DFT results

LDA predicts that a perovskite cell of 8 SrTiO3 units with 4 of its strontium atoms replaced by calcium (one quasi-random cell, (001) film clamped to the lattice of SrMoO3, space group Pm) (remark: not checked against measurements; for one orientation of the dopants) has an average in-plane normal stress (positive in tension) of 5.1 GPa and a biaxial epitaxial strain η (negative = compressive, positive = tensile) of 2.52 %. ωB97X-D3(BJ) gives gaseous SnHBr3⁻ (doublet, anion of: tribromohydridotin) a ZPE of 0.229 eV, a smallest harmonic wavenumber of 17 cm⁻¹ and a highest harmonic vibrational frequency of 1842 cm⁻¹. r2SCAN-D4//ωB97X-D3(BJ) gives the gas-phase dissociation InPhCl2 → InPhCl + Cl (remark: not checked against measurements) a D_0 of 3.89 eV. r2SCAN+rVV10 on r2SCAN geometries gives the recoil ejection of Cl from the surface of Si(100)-(2×1), with one H on each dimer atom, then modified (H replaced by Cl: 1.7 per nm²) (kick along the outward normal to the Cl atom, which has 1 Cl-Si bond to the surface and is outermost, 1.18 nm² cell at 0 K) (remark: the same calculation in r2SCAN missed its lab check on differences between elements' cohesive energies) an unrelaxed removal energy of neutral Cl (all atoms fixed) of 4.24 eV. r2SCAN+rVV10 gives Zr-substituted brookite TiO2 (1 Zr replacing Ti per 16 formula units) (under stress-free conditions) (remark: this method missed its lab check; these methods wrongly put other TiO2 phases below rutile; the brookite cell's phonons weren't tested) an energy difference ΔE relative to the rutile structure of -18.8 meV per formula unit. transition-state theory on optB88-vdW//r2SCAN+rVV10 (no better than guessing on published processes) predicts that the initial uptake of Mo(CO)6 with no inhibitor on bare Mo(110) versus dried amorphous SiO2, with strained, exposed Si and 1.4 free OH per nm² (precursor at 10 Pa) (remark: r2SCAN+rVV10 missed its lab check on sticking probabilities; first steps on ideal surfaces, not a film's selectivity; one patch of a glass that a learned potential made; the slab has a lower form; this approach missed its lab check on selectivity; uptake on Mo(110) may be too high) has a log10 of the uptake rate on Mo(110) over that on dried SiO2 (150 °C) of 9.9, a log10 of the uptake rate on Mo(110) over that on dried SiO2 (250 °C) of 8.7 and a log10 of the uptake rate on Mo(110) over that on dried SiO2 (350 °C) of 7.9. B2GP-PLYP-D3(BJ)//ωB97X-D3(BJ) predicts that gaseous AlCl2(NSi2H6) (name: dichloro(disilylamido)aluminium) has an IE_v of 10.17 eV. rev-vdW-DF2 predicts that the elementary step SiH2OCH(CH2N(CH3)2)(CH3)* → SiHOCH(CH2N(CH3)2)(CH3)* + H* on the nickel-terminated (100) surface of δ-Ni2Si (lattice parameters b < a < c) (remark: this method missed its lab check) has a reaction barrier measured from the adsorbed reactant of 0.32 eV. LAK gives Ta3Ni2Si (space group Fd-3m) (geometry optimized at the r²SCAN level) a resistivity–mean free path product, constant-λ approximation of 35.6 ×10⁻¹⁶ Ω m². HSE06 + transition-state theory with a kT/h prefactor gives an O vacancy near the interface of amorphous La2O3 on amorphous SiO2 (0.5 Å into the amorphous La2O3 from interface 1, total charge +1, reaction: H in the O vacancy → the vacancy + H on a nearby anion) (remark: one path at one site in one model; may include a change elsewhere in the stack; not checked against measurements) a log10 of the forward rate constant (s⁻¹) from the ZPE-corrected barrier at 125 °C of -1.9, a log10 of the forward rate constant (s⁻¹) from the ZPE-corrected barrier at 400 °C of 4.4, a log10 k_r (s⁻¹, ZPE-corrected, T = 125 °C) of 3.5 and a log10 k_r (s⁻¹, ZPE-corrected, T = 400 °C) of 7.6. HSE06 on r2SCAN+rVV10 geometries gives yttrium- and titanium-doped Pca2_1 ZrO2 with the two dopants on 12.5% and 6.25% of the cation sites respectively and 3.12% of the O sites vacant for charge compensation (stress-free, single Zr26Y4Ti2O62 special quasirandom structure, collective polarization reversal through the Pbcm intermediate with oxygen crossing the cation planes) (remark: the polar phase is strongly distorted) a calculated energy gap (at the transition state) of 4.7 eV. transition-state theory on HSE06-D3(BJ)//r2SCAN+rVV10 predicts that the reaction N-H* + HfI4 → N-HfI3* + HI at a full inhibitor layer of butanal (bound by butanal → C4H8O*; 0.9 per nm²) on amorphous Si3N4 with 4.3 NH2 and 4.3 NH per nm² (1.16 nm² cell, gas at 10 Pa) (remark: not checked against measurements; its edge-sharing tetrahedra may be unusually reactive; one patch of a glass that a learned potential made; other bonds change too; the slab has a lower form; with estimated vibrations) has a log10 of the site-normalised net rate (s⁻¹) at 150 °C, parallel reactions not considered of 4.0, a log10 of the site-normalised net rate (s⁻¹) at 250 °C, parallel reactions not considered of 3.9 and a log10 of the site-normalised net rate (s⁻¹) at 350 °C, parallel reactions not considered of 3.9.